Computed values

## rock-salt zirconium monoarsenide, cell and coordinates from the r²SCAN meta-GGA
HSE06 + Boltzmann transport with a constant relaxation time results
remark: the same calculation in r2SCAN missed its lab check on Hall coefficients for a constant mean free path; the lattice has imaginary phonons at 295 K in one or more functionals
ordinary RH at 295 K (low-field limit, negative if electron-like): -1.91 ×10⁻¹⁰ m³/C

## the gas-phase dissociative ionization e⁻ + CuCp(OH) → Cu(OH) + Cp⁺ + 2 e⁻
r2SCAN-D4//ωB97X-D3(BJ) results
remark: not checked against measurements; the double hybrid and the other functionals disagree
thermochemical reaction threshold ΔE(0 K): 10.68 eV

## β-Ga2O3 (C2/m), vacancy of Ga, on the Ga site with 4 O neighbours at a mean 1.84 Å, net spin 1 μB at charge -2 and 0 μB at charge -3, in a metastable form at charge -3
DD-r2SCAN results
remark: one charge is never the lowest (negative U); an unsure charge correction; the host also self-traps holes; such barriers missed their lab check, and real ones can be far lower
Marcus barrier height for hole trapping at the defect with charge -3: 0.63 eV

## excess Zr atom in non-crystalline Ti37Al27C36, optimized from starting points in the largest free-volume pockets, avg. over sites
RPBE on r2SCAN geometries results
remark: not checked against measurements; a learned potential made the glass; the glass settled further at some sites
solution energy relative to bulk Zr: -0.74 eV